Calculated properties

Crystal  Symmetry  Functional  Result
monoclinic Ac$_{2}$CeRb$_{3}$S$_{6}$  C2/m, No. 12  r2SCAN+rVV10  Rb RMS displacement per axis at 0 K 0.052 angstrom; Ce RMS displacement per axis at 0 K 0.037 angstrom; Ac RMS displacement per axis at 0 K 0.033 angstrom; S RMS displacement per axis at 0 K 0.055 angstrom
monoclinic SnAg$_{2}$F$_{7}$  C2/c, No. 15  r²SCAN  Ag RMS displacement per axis at 0 K 0.044 angstrom; Sn RMS displacement per axis at 0 K 0.035 angstrom; F RMS displacement per axis at 0 K 0.069 angstrom
tetragonal Al$_{4}$GaAgS$_{8}$  P$\bar{4}$2m, No. 111  r²SCAN  Ag RMS displacement per axis at 0 K 0.053 angstrom; Ga RMS displacement per axis at 0 K 0.044 angstrom; Al RMS displacement per axis at 0 K 0.053 angstrom; S RMS displacement per axis at 0 K 0.052 angstrom
tetragonal InAsO$_{4}$  I4$_{1}$/amd, No. 141  r²SCAN  In RMS displacement per axis at 0 K 0.033 angstrom; As RMS displacement per axis at 0 K 0.034 angstrom; O RMS displacement per axis at 0 K 0.060 angstrom
Ca4CeN4  C2/m  r²SCAN  Ca RMS displacement per axis at 0 K 0.047 angstrom; Ce RMS displacement per axis at 0 K 0.032 angstrom; N RMS displacement per axis at 0 K 0.064 angstrom
orthorhombic Pd$_{4}$La$_{3}$Ge$_{4}$  Immm, No. 71  r²SCAN  La RMS displacement per axis at 0 K 0.038 angstrom; Pd RMS displacement per axis at 0 K 0.042 angstrom; Ge RMS displacement per axis at 0 K 0.044 angstrom
orthorhombic V$_{2}$O$_{3}$F  Amm2, No. 38  r2SCAN+U  V RMS displacement per axis at 0 K 0.037 angstrom; O RMS displacement per axis at 0 K 0.054 angstrom; F RMS displacement per axis at 0 K 0.057 angstrom
orthorhombic RuLu$_{3}$O$_{7}$  Amm2, No. 38  r²SCAN  Lu RMS displacement per axis at 0 K 0.031 angstrom; Ru RMS displacement per axis at 0 K 0.029 angstrom; O RMS displacement per axis at 0 K 0.056 angstrom